Simulation summary

* Ag1 Pd3 Se6 (R3): r²SCAN computed band gap E_g 0.0 eV
* Na2CeThTe4 (P2/m): r²SCAN+rVV10 computed band gap E_g 0.0 eV